First-principles data

* bare Cu(100), ordered monolayer of the carboxylic acid C12H25NO2 (R-COOH → RCOO* + ½ H2, R = 11-aminoundecyl), 4.51 molecules per nm², 2 per cell: rev-vdW-DF2 (remark: this kind of calculation missed its lab check; such changes were mostly too negative) WF shift vs. uncoated substrate -1.57 eV
* 4H-SiC(0001), with one OH on each top Si atom, ordered monolayer of the silanetriol C6H3F5O3Si (O-H* + R-Si(OH)3 → O-Si(OH)2R* + H2O, R = pentafluorophenyl), 4.07 molecules per nm², 2 per cell: rev-vdW-DF2 (remark: this kind of calculation missed its lab check; on the hexagonally stacked one of this polytype's two terraces; such changes were mostly too negative; the silanes aren't cross-linked; the uncoated slab has two close forms, which differ in work function) work function shift ΔΦ on coating (vacuum-level step, excluding band bending) 0.51 eV
* bare α-Al2O3(0001), ordered monolayer of the carboxylic acid C7HF5O2 (R-COOH → RCOO* + H*, R = pentafluorophenyl, H* on a surface anion), 2.56 molecules per nm², 1 per cell: rev-vdW-DF2 (remark: this kind of calculation missed its lab check; such changes were mostly too negative) work function shift ΔΦ on coating (vacuum-level step, excluding band bending) 0.11 eV
* (111) face of bare gold, ordered monolayer of the carboxylic acid C8H8O2 (R-COOH → RCOO* + ½ H2, R = benzyl), surface density 3.43 molecules per nm², 1 in each cell: r2SCAN+rVV10 on rev-vdW-DF2 geometries (remark: this kind of calculation missed its lab check; such changes were mostly too negative; without the herringbone reconstruction) WF shift vs. uncoated substrate -0.56 eV
* (111) face of bare palladium, ordered monolayer of the phosphonic acid C12H27O3P (R-PO(OH)2 → RPO3H* + ½ H2, R = dodecyl), surface density 5.09 molecules per nm², 1 in each cell: rev-vdW-DF2 (remark: this kind of calculation missed its lab check; r2SCAN+rVV10's magnetism here may be an artefact; such changes were mostly too negative) WF shift vs. uncoated substrate -1.69 eV
* (0001) face of bare ruthenium, ordered monolayer of the phosphonic acid C7H9O3P (R-PO(OH)2 → RPO3H* + ½ H2, R = benzyl), surface density 3.97 molecules per nm², 2 in each cell: optB88-vdW on rev-vdW-DF2 geometries (remark: this kind of calculation missed its lab check; such changes were mostly too negative; noisy by about 0.05 eV) WF shift vs. uncoated substrate -2.29 eV
* diamond(111):H at full coverage (one H per topmost C atom), ordered monolayer of the alkene C8H8 (C-H* + R-CH=CH2 → C-CH2CH2R*, R = phenyl), surface density 5.21 molecules per nm², 2 in each cell: rev-vdW-DF2 (remark: this kind of calculation missed its lab check; such changes were mostly too negative) work function shift ΔΦ on coating (vacuum-level step, excluding band bending) -0.31 eV
* clean rutile GeO2 (110) surface, ordered monolayer of the alcohol C8H18O (R-OH → RO* + H*, R = octyl, H* on a surface anion), surface density 3.74 molecules per nm², 2 in each cell: BEEF-vdW on rev-vdW-DF2 geometries (remark: this kind of calculation missed its lab check; sensitive to the slab's thickness; such changes were mostly too negative; protons moved, so the layer isn't quite the equation's product) work function shift ΔΦ on coating (vacuum-level step, excluding band bending) -2.28 eV
* (111) face of bare nickel, ordered monolayer of the amine C6H7N (R-NH2 → RNH2*, R = phenyl), surface density 3.21 molecules per nm², 1 in each cell: BEEF-vdW on rev-vdW-DF2 geometries (remark: this kind of calculation missed its lab check; such changes were mostly too negative) WF shift vs. uncoated substrate -1.90 eV
* clean rutile TiO2 (110) surface, ordered monolayer of the phosphonic acid C6H6F9O3P (R-PO(OH)2 → RPO3H* + H*, R = 1H,1H,2H,2H-perfluorohexyl, H* on a surface anion), surface density 2.61 molecules per nm², 1 in each cell: BEEF-vdW on rev-vdW-DF2 geometries (remark: this kind of calculation missed its lab check; sensitive to the slab's thickness; such changes were mostly too negative) work function shift ΔΦ on coating (vacuum-level step, excluding band bending) 0.29 eV
* bare NiAl(110), ordered monolayer of the thiol C18H38S (R-SH → RS* + ½ H2, R = octadecyl), 3.46 molecules per nm², 2 per cell: optB88-vdW on rev-vdW-DF2 geometries (remark: this kind of calculation missed its lab check; such changes were mostly too negative; noisy by about 0.05 eV) WF shift vs. uncoated substrate -1.26 eV
* (111) face of bare iridium, ordered monolayer of the thiol C10H5F17S (R-SH → RS* + ½ H2, R = 1H,1H,2H,2H-perfluorodecyl), surface density 3.14 molecules per nm², 2 in each cell: rev-vdW-DF2 (remark: this kind of calculation missed its lab check; such changes were mostly too negative) WF shift vs. uncoated substrate -0.48 eV
* (110) face of bare tantalum, ordered monolayer of the carboxylic acid C3H6O2 (R-COOH → RCOO* + ½ H2, R = ethyl), surface density 4.35 molecules per nm², 1 in each cell: BEEF-vdW on rev-vdW-DF2 geometries (remark: this kind of calculation missed its lab check; such changes were mostly too negative; a carboxylate has bent over, and binds through its carbon too) WF shift vs. uncoated substrate -1.51 eV
* bare w-ZnO(10-10), ordered monolayer of the carboxylic acid C13H23F3O2 (R-COOH → RCOO* + H*, R = 12,12,12-trifluorododecyl, H* on a surface anion), surface density 3.98 molecules per nm², 2 in each cell: BEEF-vdW on rev-vdW-DF2 geometries (remark: this kind of calculation missed its lab check; such changes were mostly too negative) work function shift ΔΦ on coating (vacuum-level step, excluding band bending) 0.76 eV
* bare AlN(10-10), ordered monolayer of the carboxylic acid C12H24O2 (R-COOH → RCOO* + H*, R = undecyl, H* on a surface anion), 3.24 molecules per nm², 1 per cell: optB88-vdW on rev-vdW-DF2 geometries (remark: this kind of calculation missed its lab check; such changes were mostly too negative) work function shift ΔΦ on coating (vacuum-level step, excluding band bending) -1.48 eV
* bare TiN(100), ordered monolayer of the alcohol C12H26O (R-OH → RO* + ½ H2, R = dodecyl), 3.2 molecules per nm², 2 per cell: BEEF-vdW on rev-vdW-DF2 geometries (remark: this kind of calculation missed its lab check; such changes were mostly too negative) WF shift vs. uncoated substrate 0.20 eV
* (111) face of bare aluminum, ordered monolayer of the phosphonic acid C12H24F3O3P (R-PO(OH)2 → RPO3H* + ½ H2, R = 12,12,12-trifluorododecyl), surface density 4.15 molecules per nm², 2 in each cell: optB88-vdW on rev-vdW-DF2 geometries (remark: this kind of calculation missed its lab check; such changes were mostly too negative; noisy by about 0.05 eV; a thicker slab binds a little more weakly) WF shift vs. uncoated substrate -0.24 eV
* (111) face of bare rhodium, ordered monolayer of the carboxylic acid C8H8O2 (R-COOH → RCOO* + ½ H2, R = benzyl), surface density 4.6 molecules per nm², 2 in each cell: optB88-vdW on rev-vdW-DF2 geometries (remark: this kind of calculation missed its lab check; such changes were mostly too negative; noisy by about 0.05 eV) WF shift vs. uncoated substrate -1.44 eV
* (111) face of bare platinum, ordered monolayer of the carboxylic acid C5H10O2 (R-COOH → RCOO* + ½ H2, R = butyl), surface density 4.28 molecules per nm², 2 in each cell: BEEF-vdW on rev-vdW-DF2 geometries (remark: this kind of calculation missed its lab check; such changes were mostly too negative) WF shift vs. uncoated substrate -1.76 eV
* clean rutile SnO2 (110) surface, ordered monolayer of the phosphonic acid C4H11O3P (R-PO(OH)2 → RPO3H* + H*, R = butyl, H* on a surface anion), surface density 2.33 molecules per nm², 1 in each cell: BEEF-vdW on rev-vdW-DF2 geometries (remark: this kind of calculation missed its lab check; sensitive to the slab's thickness; such changes were mostly too negative; protons moved, so the layer isn't quite the equation's product) work function shift ΔΦ on coating (vacuum-level step, excluding band bending) -1.12 eV
* bare WC(0001), ending in W, ordered monolayer of the carboxylic acid C5H10O2 (R-COOH → RCOO* + ½ H2, R = butyl), surface density 3.9 molecules per nm², 2 in each cell: rev-vdW-DF2 (remark: this kind of calculation missed its lab check; such changes were mostly too negative; a carboxylate has bent over, and binds through its carbon too) WF shift vs. uncoated substrate -1.24 eV
* clean monoclinic WO3(001), ordered monolayer of the phosphonic acid C11H26NO3P (R-PO(OH)2 → RPO3H* + H*, R = 11-aminoundecyl, H* on a surface anion), surface density 3.69 molecules per nm², 2 in each cell: rev-vdW-DF2 (remark: this kind of calculation missed its lab check; such changes were mostly too negative; protons moved, so the layer isn't quite the equation's product) work function shift ΔΦ on coating (vacuum-level step, excluding band bending) -1.72 eV
* clean ZrN(100) surface, ordered monolayer of the thiol C12H26S (R-SH → RS* + ½ H2, R = dodecyl), surface density 4.77 molecules per nm², 1 in each cell: r2SCAN+rVV10 on rev-vdW-DF2 geometries (remark: this kind of calculation missed its lab check; such changes were mostly too negative) WF shift vs. uncoated substrate 1.05 eV
* bare (001) facet of the β polymorph of Mo2N, ordered monolayer of the amine C8H19N (R-NH2 → RNH2*, R = octyl), surface density 5.54 molecules per nm², 1 in each cell: optB88-vdW on rev-vdW-DF2 geometries (remark: this kind of calculation missed its lab check; r2SCAN+rVV10's magnetism here may be an artefact; such changes were mostly too negative; noisy by about 0.05 eV; its size may be too small, as electrons can leak through the layer) WF shift vs. uncoated substrate -2.52 eV